Calculations on the solution-phase reaction HBr + Zn(OH)(SeH)(H2O)2 → ZnBr(OH)(H2O)2 + SeH2 (solvent: water) (1 mol dm⁻³ in pure water, undissociated forms, no explicit solvent) with LC-ωPBE-D3(BJ)/SMD//B3LYP-D4 (remark: checked against only a few measurements) yield a reaction Gibbs energy Δ_rG at 25 °C of -54.2 kJ mol⁻¹.
With HSE06 on r²SCAN geometries, we obtain for an In atom (bonded to 5 O; 2.63 Å from the defect) at an O vacancy (charge +2; the missing O was bonded to 2 In and 1 Ga; nearest metals Ga at 2.0 Å, In at 2.2 Å, In at 2.6 Å, In at 3.0 Å and Ga at 3.4 Å) in amorphous In-Ga-O with In:Ga = 2:1 (remark: such values missed their lab check, which had only other elements; a learned potential made the glass; the sign means little, as η is near 1) a C_Q(¹¹⁵In) of -393 MHz.
Calculations on interstitial H complexed with a W-for-Hf substitution in monoclinic hafnium(IV) oxide (space group P2_1/c) (charge +1, spin 1, about C1 symmetry, nucleus: W with 7 O at 2.01 to 2.19 Å, part of the defect and with the most spin) with HSE (remark: transition-metal guests' couplings missed their lab check; the orbital term is left out, and may be large; the isotropic part lacks core polarization; in a test radical the isotropic part was over 25% off the all-electron value) yield a b(¹⁸³W) (hyperfine tensor with A∥ = a + 2b) of 10.6 MHz.
Calculations on an O atom (bonded to 2 Ga and 1 Zn; 3.12 Å from the defect) at interstitial H (charge -1; as a hydroxyl; nearest metals Zn at 2.3 Å, Ga at 2.3 Å, In at 2.5 Å, Ga at 2.8 Å and Ga at 3.0 Å) in non-crystalline In–Ga–Zn oxide with [In]:[Ga]:[Zn] = 1:4:1 with LAK on r²SCAN geometries (remark: such values missed their lab check; a learned potential made the glass; metals trap two of the electrons, and in HSE06 such forms are almost never as stable as charge +1) yield an electric quadrupole coupling constant C_Q of the O-17 nucleus of 5.17 MHz.
With r²SCAN+rVV10, we obtain for the ligand transfer F* + Hacac → acac* + HF, which hands acac to a top Sr atom (originally bonded to 7 F) on SrF2(111) (1.29 nm² cell) (remark: this method missed its lab check on barriers; a lower path may exist; the saddle may be that of another motion) an activation barrier relative to the adsorbed state of 0.93 eV, a relative energy of the transition state, with the separated reactants as zero of 0.03 eV, an activation energy of the reverse reaction, measured from the adsorbed products of 0.12 eV and an overall barrier including desorption (largest rise from any state to a later one) of 1.30 eV.
With r²SCAN, we obtain for zirconium boride (space group P6/mmm) (AlB2-type, uniaxial tension along [2-1-10], other stress components relaxed) a transverse strain ε_[0001] under an applied tensile strain of 1% of -0.3 %, a transverse strain ε_[0001] under an applied tensile strain of 2.5% of -0.6 %, a transverse strain ε_[0001] under an applied tensile strain of 5% of -1.2 %, a transverse strain ε_[0001] under an applied tensile strain of 7.5% of -1.8 % and a transverse strain ε_[0001] under an applied tensile strain of 10% of -2.3 %.
With GGA-PBEsol, we obtain for antipolar orthorhombic (Pbca) ZrO2 with Y on 12.5% of the cation sites and W on 6.25% of the cation sites (stress-free, one quasi-random Zr26Y4W2O64 cell) (remark: not checked against measurements) a minimum pseudocubic lattice parameter of 5.050 angstrom, a pseudocubic lattice parameter b_pc, with a_pc ≤ b_pc ≤ c_pc of 5.097 angstrom and a longest pseudocubic lattice constant of 5.264 angstrom.
Calculations on an Y-for-Zn substitution in ordered Mg0.25Zn0.75Se (space group P-43m) (ordered compound, μ_i set to the pure elements) with rev-vdW-DF2 with HSE06 band edges (remark: not checked against measurements) yield an energy of defect formation with the Fermi level at the gap centre of -1.77 eV and a ground-state defect charge for E_F − E_V = E_g/2 of 1 e.
With r²SCAN, we obtain for an O atom (bonded to 2 Ga and 1 Zn; 3.53 Å from the defect) at an O vacancy (charge 0; the missing O was bonded to 1 In, 2 Ga and 1 Zn; nearest metals In at 1.6 Å, Ga at 2.0 Å, Zn at 2.1 Å, Ga at 2.2 Å and Zn at 3.6 Å) in amorphous In-Ga-Zn oxide (In:Ga:Zn = 1:3:2) (remark: not checked against measurements; a learned potential made the glass; with the core hole its sign may differ) an O 1s binding energy shift in the initial-state approximation, relative to the O mean in the pristine film of 0.07 eV and a ΔE_B(O 1s, initial state) with respect to the same site in the defect-free cell of 0.02 eV.
Calculations on a missing Y atom complexed with a Hf-for-Y substitution in cubic yttrium sesquioxide (space group Ia-3) (charge -1, spin 1/2, on the Y site with 6 O at a mean 2.28 Å and the Y site with 6 O at a mean 2.28 Å, about C1 symmetry, nucleus: Y with 6 O at 2.21 to 2.37 Å, 2.28 Å from the atom with the most spin) with DD-PBE0 on HSE06 geometries (remark: this charge is never the stable one) yield a ∫(ρ↑ − ρ↓) dV over the atom's Voronoi cell of -0.009 electrons.
With DLPNO-CCSD(T)/CBS//B3LYP-D4 plus ωB97M-V/SMD solvation, we obtain for the aqueous cleavage of the Si-O bond of Si(CH3)2-O in the ring Si(CH3)2O(SiH2O) (a cluster model of a low-k organosilicate) by water (3 further explicit waters, in pure water, associative path) (remark: this method missed its lab check; the change with temperature is unreliable) a log10 of the pseudo-first-order Eyring rate constant per bond in s⁻¹ at 80 °C in pure water of 2.7 and a log10 of the pseudo-first-order Eyring rate constant per bond in s⁻¹ at 160 °C in pure water of 3.1.
With PBEsol with a finer k-mesh on r²SCAN+rVV10 geometries, we obtain for a shorted capacitor of polar (Pca21) Hf0.5Zr0.5O2 (001) between W(110) electrodes (8 cation planes thick, ordered alloy, bcc W strained to fit the film, abrupt single-domain model, polarization counted from cubic fluorite, with V in place of all the outermost cations and 1/2 O added for each outermost cation at its top interface, at the bottom electrode) (remark: the same calculation in r2SCAN+rVV10 missed its lab check; sensitive to spin; includes any change in the interface's bonding) a switching-induced shift of the electron injection barrier (P away from minus toward the electrode) of -0.39 eV.
With r²SCAN, we obtain for a Zn atom (bonded to 4 O; to 3 O without the defect; 3.43 Å from the defect) at an O vacancy with one H 4.0 Å away (charge -1; as H on metal; the missing O was bonded to 2 In and 1 Ga; the metals nearest to the vacant site are Zn at 1.7 Å, In at 2.0 Å, In at 2.5 Å, Zn at 3.0 Å and Ga at 3.5 Å) in a-InGaZnO4 obtained at a quenching rate of 270 K ps⁻¹ (remark: not checked against measurements; a learned potential made the glass; it may ionize in a larger cell; metals trap two of the electrons, and in HSE06 such forms are almost never as stable as charge +1; without the cell's charged background, about 0.2 eV higher per unit of positive charge; with the core hole its sign may differ) a Zn 1s binding energy shift in the initial-state approximation, relative to the Zn mean in the pristine film of -0.48 eV and a ΔE_B(Zn 1s, initial state) with respect to the same site in the defect-free cell of -1.18 eV.
With DD-PBE0 on HSE06 geometries, we obtain for an Y-for-Ti substitution in rutile (titanium(IV) oxide) (charge 0, spin 1/2, about C1 symmetry, nucleus: O with 3 Ti at 1.94 to 2.00 Å, 2.76 Å from the atom with the most spin) (remark: the sign means little, as η is near 1) a C_Q(¹⁷O) of 1.47 MHz.
Calculations on the recoil ejection of O from the surface of fluorinated α-Al2O3(0001), 15.3 F nm⁻² in bridging sites (1.37 nm² cell at 0 K, O with 4 O-Al bonds to the surface lying 2.07 Å below the highest atom, kick at 50° from the outward normal and a random open azimuth) with HSE06 on r²SCAN geometries (remark: not checked against measurements) yield an energy cost of removing a neutral oxygen atom with all atomic positions fixed of 9.94 eV.
With r²SCAN, we obtain for a Zn atom (bonded to 4 O at 1.94 to 2.01 Å) in non-crystalline In–Ga–Zn oxide with [In]:[Ga]:[Zn] = 5:1:6 (undefected host, quenched structure no. 7) (remark: such values missed their lab check; a learned potential made the glass) an electric quadrupole interaction constant C_Q(⁶⁷Zn) of -11.5 MHz and a quadrupolar asymmetry of 0.88.